H⁻ formation via the gas-phase ion-pair process LuH + e → H⁻ + Lu⁺ + e
functional: B2GP-PLYP-D3(BJ)//ωB97X-D3(BJ)
remark: not checked against measurements
minimum energy thermochemically required for the reaction at 0 K: 7.71 eV

Co(Me-amd)2 adsorbed on Co/Si-terminated CoSi(100), Me-amd: N,N'-dimethylacetamidinate
functional: rev-vdW-DF2
remark: this method missed its lab check on binding energies
harmonic-oscillator adsorption free energy at 10 Pa, 200 °C: -2.88 eV
harmonic-oscillator adsorption free energy at 10 Pa, 300 °C: -2.49 eV
harmonic-oscillator adsorption free energy at 10 Pa, 400 °C: -2.09 eV